First-principles data

According to r²SCAN, W self-diffusion along the Σ7 (321)[-111] symmetric tilt grain boundary in bcc W (remark: this method missed its lab check) has an E_m^vac along [-111] for W of 1.67 eV, an E_m^vac along [1-45] for W of 1.84 eV, an activation energy for W self-interstitial migration along [-111] of 0.72 eV and an activation energy for W self-interstitial migration along [1-45] of 3.75 eV.
According to scalar-relativistic LDA, the isolated neutral P–Ga diatomic system (lowest electronic state found, relative to the separate atoms) (remark: not checked against measurements) has an interaction energy at a separation of 0.2 Å of 8811.2 eV, an interaction energy at a separation of 0.25 Å of 5505.8 eV, an interaction energy at a separation of 0.3 Å of 3577.0 eV, an interaction energy at a separation of 0.35 Å of 2403.2 eV, an interaction energy at a separation of 0.4 Å of 1678.0 eV and an interaction energy at a separation of 0.45 Å of 1215.4 eV.